Ru$_{3}$Al$_{2}$Sn [P4/mmm, no. 123] / r2SCAN meta-GGA / compression modulus 215 GPa
YPt$_{5}$Sn$_{2}$ [Immm, no. 71] / r2SCAN meta-GGA / compression modulus 160 GPa
Sc3IrO6 [R-3] / r2SCAN meta-GGA / compression modulus 197 GPa
Sm$_{2}$Zn(SO$_{4}$)$_{2}$(TeO$_{3}$)$_{2}$ [P$\bar{1}$, no. 2] / r2SCAN meta-GGA / compression modulus 47 GPa